First-principles data

titanium telluride Ti$_5$Te (space group Cmmm), at 4 gigapascals
functional: r²SCAN
lowest Γ-point phonon frequency excluding acoustic modes (imaginary reported as negative): 141.7 cm-1